Simulation summary

Au1 Pd1 Sb2 Sn6 [C2, #5], (100) surface, 17.4 Å slab | r2SCAN+SOC | density of states within about 0.2 eV of the Fermi level 0.374 states/eV per atom
Al3 As2 Ga1 P2 [P-4m2, #115], neutral aluminum on the gallium site (Al_Ga), supercell of 32 atoms | HSE06 hybrid DFT | calculated widest gap near the Fermi level 2.174 eV | calculated gap between filled and empty levels 2.174 eV
Co5 Fe1 Ti7 [Cm, #8] | SevenNet-0 (machine-learned potential) | shear modulus (Hill average) 25.13 GPa | Young's modulus (Hill average) 71.49 GPa | highest zone-centre vibration of the computed cell 281.3 cm⁻¹ | energy of mixing from Ti7Co6 and Ti7Fe6 in the R-3m structure -3.221 meV/atom | Poisson's ratio (Hill average) 0.422 | longitudinal speed of sound in a polycrystal 5.366 km/s
CoPt3 [Pm-3m], Re substituting for Co, 1 in 8 | r2SCAN meta-GGA | density of states within about 0.4 eV of the Fermi level 0.749 states/eV per atom | spin polarisation near the Fermi level -12.08 % | net spin moment of the cell 21.68 μB | largest spin moment on one atom 2.344 μB
Ge1 Rh2 Si1 Sr2 [P4mm, #99], calcium incorporated on the strontium sublattice (Ca_Sr) (next to 4 Rh and 4 Si), substitution level 1/8 | DFT (PBEsol) | substitution energy -0.06 eV
Ba5 Cd5 Zn1 [Amm2, #38] | r2SCAN meta-GGA | density of states within about 0.4 eV of the Fermi level 0.867 states/eV per atom | energy of mixing from Ba5Zn6 and Ba5Cd6 in the P-6m2 structure 4.581 meV/atom
SnGe2 [I41/amd], (001) surface, 9.0 Å film, hydrogen-capped | HSE06 hybrid DFT | ionization potential 4.91 eV
Ni1 Zn6 [Cmcm, #63], aluminum incorporated on the zinc sublattice (Al_Zn) (next to 2 Ni and 7 Zn), substitution level 1/24 | HISS | density of states within about 0.4 eV of the Fermi level 0.189 states/eV per atom
WAlO4 [Cmmm], B substituting for O (next to 1 Al and 2 W), 25% B | r2SCAN meta-GGA | density of states within about 0.4 eV of the Fermi level 0.288 states/eV per atom
6R-tantalum diselenide, aluminum incorporated on the tantalum sublattice (Al_Ta) (site 1 of 2), substitution level 1/8 | DFT-LDA (remark: doubtful: the cells may differ in a second way, such as a distortion that only some of them made, so their differences needn't come from the stated change) | density of states within about 0.4 eV of the Fermi level 0.479 states/eV per atom
Co1 Ge1 V1 [Pnma, #62], (100) surface, 11.9 Å slab | DFT (PBEsol) | surface energy 2.36 J/m²
CuGePS [R3m], Sn substituting for Ge, 1 in 13 | N12 | density of states within about 0.4 eV of the Fermi level 0.096 states/eV per atom